diamond cubic Si (Fd-3m), Ge on Si's site next to interstitial C, charge +1, spin 1/2, about Cs symmetry, nucleus: Si with 4 Si at 2.34 to 2.36 Å, 3.28 Å from the atom with the most spin, mean of 2 alike / HSE06 (remark: sensitive to the k-mesh; rough, as it's sensitive to the k-mesh; the isotropic part lacks core polarization) / Fermi-contact hyperfine coupling a for silicon-29: -26.9 MHz / axial spin-dipolar term b of the ²⁹Si A-tensor (A∥ = a_iso + 2b): -5.01 MHz
an O vacancy with added 2 F near the interface of amorphous HfO2 on amorphous InGa3Zn2O8, 2.0 Å into the amorphous HfO2 from interface 1 / HSE06 (remark: one site in one model; includes a wider rearrangement of the stack; this method missed its lab check) / defect level (+2/0) above E_V of a-InGa3Zn2O8: 1.74 eV